The point defect Br_S (next to 2 Si) in ordered Sn0.5Si0.5S2 (No. 115) (substitution level 1/16) was studied in LDA (remark: doubtful), where its M_tot per cell equals 0.323 μB and its largest atomic spin magnetic moment equals 0.044 μB.
The point defect Te_Br in ordered CsCl0.5Br0.5 (No. 123) (doped at 1 in 8, biaxially strained by +1.2% in the (001) plane) was studied in MACE-MPA-0 (machine-learned potential), where its substitution energy E_sub equals 3.0 eV.
Within PBEsol, the point defect O_i^0 in alpha-PbO2-type germanium oxide (Ge-rich environment, 24 atoms per supercell) is found to have a ΔEf of 6.6 eV.
ordered PbS0.5Se0.5 (No. 123) was studied in MACE-MPA-0 (machine-learned potential), where its atomic volume equals 29 Å^3/atom.
Within PBEsol, indium metal (No. 225) is found to have a unit cell dimension a of 4.658 Å, a density of 7.545 g/cm^3, a nearest-neighbor distance averaged over all atoms of 3.294 Å and a shortest interatomic distance of 3.294 Å. Experimentally, In (I4/mmm) has a density of 7.28 g/cm³ (298 K, from structural data).
Within HSE06@PBE, InGaPAs (No. 8) is found to have a calculated minimum direct energy gap of 0.845 eV.
Within PBEsol, Rh2Co2NiPtAl6 (Imm2) (remark: doubtful) is found to have a unit-cell parameter b of 5.897 Å and a unit-cell parameter c of 12.42 Å.
Within PBEsol, the point defect N_B (site 1 of 2) in Ta3V3B4 (No. 10) (25% N substitution) (remark: doubtful: the average over energy may be far from the value at the Fermi level itself, and can even change the other way) is found to have a near-Fermi-level density of states (DOS, window half-width ≈ 0.4 eV) of 0.388 states/eV per atom.
ordered Mo0.5W0.5Te2 (No. 12) was studied in rVV10 (remark: doubtful), where its hole conductivity effective mass (directional harmonic mean) equals 1.437 mₑ.
The (110) surface of LaSO (Cmce) (5.4 Å film) was studied in revTPSS, where its ionization energy equals 4.0 eV.
Within LDA, In3Al2GaN6 (No. 157) is found to have an electron effective mass m* of 0.14 mₑ.
a (0001)-oriented Pt2Al3 surface (No. 164) (5.2 Å thick film) was studied in PBE, where its nearest-neighbor distance averaged over all atoms equals 2.569 Å, its slab thickness between the outermost nuclei equals 3.383 Å and its shortest interatomic distance equals 2.551 Å.
GeSn2N4 (No. 6) was studied in MACE-MPA-0+D3(BJ) (machine-learned potential), where its E_form equals 0.1 eV atom⁻¹.
Within PBEsol, TiSnSi2O8 (No. 156) is found to have an atomic volume of 21 Å^3/atom.
Within LDA, the (001) surface of Fe4Co (I4/mmm) (21.1 Å film) is found to have a workfunction of 4.4 eV.
Within HSE06@PBE, the point defect Se_S^0 in Li3PS2Se2 (No. 42) (32-atom host supercell) is found to have a calculated max. energy gap near EF of 3.158 eV and a calculated energy of the lowest unoccupied state relative to the highest occupied state of 3.158 eV.